{"compound": "Mg2SnGeN4", "space_group": "Pc", "method": "PET-OMat-S (machine-learned potential)", "ΔH_f [eV/atom]": -0.5}
{"compound": "O6 Ti1 Zn2 Zr1", "space_group": "No. 148", "system": "R-3 atomic arrangement with 0% mixed pairs", "method": "LDA", "remark": "doubtful: it includes the strain energy of another functional's geometry", "ΔH_f [eV/atom]": -2.7}
{"compound": "K1 O6 Sc1 Zr2", "space_group": "No. 38", "method": "r2SCAN", "remark": "doubtful: it includes the strain energy of another functional's geometry", "ΔH_f [eV/atom]": -3.3}
{"compound": "Ag2 Nb1 O6 Ta1", "space_group": "No. 5", "method": "PBE", "ΔH_f [eV/atom]": -2.0}
{"compound": "ordered Nb0.25Ta0.75Si", "space_group": "No. 47", "method": "PBE", "ΔH_f [eV/atom]": -0.3}
{"compound": "B1 C1 Ta4", "space_group": "No. 125", "method": "PBEsol", "ΔH_f [eV/atom]": -0.4}
{"compound": "Bi1 Ga1 In2 P2", "space_group": "No. 156", "method": "r2SCAN+D3(BJ)", "remark": "doubtful: it includes the strain energy of another functional's geometry", "ΔH_f [eV/atom]": -0.2}
{"compound": "Cl1 N2 P1", "space_group": "No. 156", "method": "LDA", "ΔH_f [eV/atom]": 0.3}
{"compound": "Zr2PbO3", "space_group": "P-6m2", "method": "PBEsol", "ΔH_f [eV/atom]": -2.2}
{"compound": "MoSeTe", "space_group": "P-6m2", "method": "PBE", "remark": "doubtful: it includes the strain energy of another functional's geometry", "ΔH_f [eV/atom]": -0.4}
{"compound": "PtNi3GeSi3", "space_group": "Pm", "method": "r2SCAN", "remark": "doubtful: it includes the strain energy of another functional's geometry", "ΔH_f [eV/atom]": -0.5}
{"compound": "RuCo4Si10", "space_group": "R-3m", "method": "LDA", "remark": "doubtful: it includes the strain energy of another functional's geometry", "ΔH_f [eV/atom]": -0.5}